monoclinic ZrO2 in P21/c, La on Zr's site next to Ti on Zr's site, charge -2, spin 1/2, about C1 symmetry, nucleus: La with 7 O at 2.27 to 2.48 Å, part of the defect, 3.8 Å from the atom with the most spin / PBEsol on HSE06 geometries / ∫(ρ↑ − ρ↓) dV over the atom's Voronoi cell: 0.003 electrons
monoclinic hafnium oxide, nitrogen–scandium defect pair (N_O–Sc_Hf), charge +1, spin 1/2, on the O site with 3 Hf at a mean 2.08 Å, about C1 symmetry, nucleus: Hf with 6 O at 2.05 to 2.24 Å and 1 N at 2.22 Å, 2.22 Å from the atom with the most spin / r2SCAN on HSE06 geometries / ∫(ρ↑ − ρ↓) dV over the atom's Voronoi cell: -0.006 electrons
zinc-blende GaP in F-43m, Mg on Ga's site next to a vacancy of P, charge -3, spin 1/2, about Cs symmetry, nucleus: Ga with 3 P at 2.42 to 2.51 Å and 1 Mg at 2.95 Å, with the most spin, mean of 2 alike / HSE06 / ∫(ρ↑ − ρ↓) dV over the atom's Voronoi cell: 0.207 electrons / spin-up minus spin-down s occupation in the atom's PAW sphere: 0.118 electrons / p-orbital spin population in the atom's PAW sphere: 0.069 electrons / integrated d spin density inside the atomic PAW sphere: 0.002 electrons
4H-silicon carbide, iridium at an interstitial site (Ir_i), 4H polytype, charge +2, spin 1/2, about Cs symmetry, nucleus: Si with 4 C at 1.87 to 1.88 Å, 3.76 Å from the atom with the most spin / r2SCAN on HSE06 geometries (remark: this charge is never the stable one; sensitive to the k-mesh) / ∫(ρ↑ − ρ↓) dV over the atom's Voronoi cell: 0.022 electrons